Calculated properties

methylated amorphous SiO2 (a model of SiOCH), with 2.8 Si-CH3 and 1.4 OH per nm², carrying the product of O-H* + RuCpEt(CO)2 → O-RuEt(CO)2* + CpH, reaction RuEt(CO)2* + H2 → RuH(CO)2* + C2H6, A = 1.45 nm², P = 10 Pa by transition-state theory on ωB97M-V//r2SCAN+rVV10 (remark: not checked against measurements; one patch of a glass that a learned potential made; the adsorbed molecule has a nearly broken bond; the slab may have a lower form) -> log10 of the net rate per site in s⁻¹, ignoring competing reactions (150 °C) 4.1, log10 of the net rate per site in s⁻¹, ignoring competing reactions (250 °C) 3.6, log10 of the net rate per site in s⁻¹, ignoring competing reactions (350 °C) 3.3, log10 of the net rate per site in s⁻¹, ignoring competing reactions (450 °C) 3.1